First-principles data

## ZrPt5Sb (P4/mmm)
DFT-r2SCAN results
mean Bader charge (Zr): 1.98 e
mean Bader charge (Pt): -0.57 e
mean Bader charge (Sb): 0.86 e